Q: What does PBEsol on rescaled r2SCAN geometries (VASP) give for Pb_Si at the (111) intrinsic stacking fault in cubic Si (Fd-3m) (charge state 0, relative to its bulk site) (remark: not checked against measurements)?
A: The E_site at d = 0.4 Å from the fault center (hexagonal layer) is -0.080 eV and the E_site at d = 2.8 Å from the fault center (hexagonal layer) is -0.061 eV.

Q: What does scalar-relativistic r2SCAN give for the titanium–chromium neutral-atom pair in isolation (positive sign corresponds to δ+ on Cr, lowest electronic state obtained)?
A: The permanent dipole moment (PDM) at R = 0.5 Å is 1.04 D, the permanent dipole moment (PDM) at R = 0.6 Å is -2.34 D, the permanent dipole moment (PDM) at R = 0.7 Å is 0.84 D, the permanent dipole moment (PDM) at R = 0.8 Å is -0.30 D, the permanent dipole moment (PDM) at R = 0.9 Å is 0.61 D and the permanent dipole moment (PDM) at R = 1 Å is 0.45 D.

Task: estimate the r2SCAN + T-matrix and Boltzmann transport result for Ti on Zn's site in wurtzite ZnO (P63mc) (charge +2, no free-carrier scattering, averaged over directions) (remark: this method missed its lab check on dopants that give free carriers; the defect's scattering is probably a little low).
Answer: lattice thermal conductivity at 300 K for a defect concentration of 1 × 10¹⁷ cm⁻³ 48.1 W/mK, phonon thermal conductivity at 300 K and a defect density of 1 × 10¹⁸ cm⁻³ 47.9 W/mK, phonon thermal conductivity at 300 K and a defect density of 1 × 10¹⁹ cm⁻³ 46.4 W/mK, lattice contribution to the thermal conductivity at 300 K with 1 × 10²⁰ defects per cm³ 36.8 W/mK and κ_L at 300 K with 1 × 10²¹ defects/cm³ 17.6 W/mK

Task: estimate the DFT-r2SCAN result for a Zn atom (bonded to 6 O; to 5 O without the defect; 3.22 Å from the defect) at an O vacancy holding one H (charge +1; as H on metal; the missing O was bonded to 1 In, 1 Ga and 2 Zn; nearest metals Ga at 1.9 Å, Zn at 2.3 Å, Zn at 2.4 Å, In at 2.5 Å and Zn at 3.2 Å) in amorphous InGaZnO4 (remark: such values missed their lab check; a learned potential made the glass).
Answer: C_Q(⁶⁷Zn) -11.1 MHz and η_Q 0.52